Crystal & System & Functional & Remark & Segregation energy from a substitutional site in bulk TiSi2 (negative if bound) (most stable site) [eV] \\
\hline
C substituting for Si at the (011) twin boundary in C54 TiSi2 & one solute atom per 1.13 nm², with a the shortest axis and c the longest & DFT-PBEsol & not checked against measurements & -0.78 \\